Compound, Space group, System, Theory, Remark, Result
Ga5As2Sb3, Cm, "neutral missing As atom (site 2 of 2), supercell of 30 atoms", vdW-DF3-opt1, -, computed occupied-unoccupied gap 0.000 eV
TiMnO4, P21/c, -, hybrid DFT (HSE06), -, computed largest energy gap near the Fermi level 2.183 eV; computed occupied-unoccupied gap 2.183 eV; largest on-site spin moment 2.691 μ_B
(0 0 1)-oriented Hf3CoGe2 surface, Pnma, film thickness 15.4 Å, HISS, doubtful: it includes the strain energy of another functional's geometry, surface energy 2.05 J m-2
CoSO4, Pnma, "N atom occupying an O lattice site (3-fold site), 1 in every 32 substituted", r²SCAN+rVV10, not the ground state, computed largest energy gap near the Fermi level 0.615 eV; computed occupied-unoccupied gap 0.100 eV
(11-20)-oriented HfNbWC3 surface, P3m1, film thickness 4.7 Å, DFT (r2SCAN), -, work function φ 3.96 eV
GeSi11, Fmm2, -, DD-r²SCANH, -, computed largest energy gap near the Fermi level 0.766 eV; computed occupied-unoccupied gap 0.766 eV
Ca4LaSe5, I4/mmm, -, DFT (r2SCAN), -, electronic density of states near the Fermi level (within about 0.2 eV) 0.165 states/eV per atom
rock-salt SnSe, Fm-3m, "Nb substituting for Sn, 12.5% Nb", hybrid DFT (HSE06), "doubtful: the moment doesn't fit the electron count, so bands are partly filled on this k-mesh", computed occupied-unoccupied gap 0.000 eV; net spin magnetization integrated over the cell 2.749 μ_B; largest on-site spin moment 2.006 μ_B
BaNiRuGe2, I-4m2, "Fe atom occupying a Ru lattice site, 1 in every 5 substituted", r²SCAN-L, -, electronic density of states near the Fermi level (within about 0.4 eV) 0.423 states/eV per atom
(1 0 1)-oriented CrAl4 surface, I4/m, film thickness 12.1 Å, HISS, doubtful, work function φ 4.15 eV
(0 0 1)-oriented Au5Ag2In3 surface, C2/c, film thickness 5.2 Å, r²SCAN+SOC, -, work function φ 4.33 eV
Y6As2SbBi3, P-1, "Ca atom occupying an Y lattice site (next to 3 As and 3 Bi), 1 in every 18 substituted", optB88-vdW, -, electronic density of states near the Fermi level (within about 0.4 eV) 0.207 states/eV per atom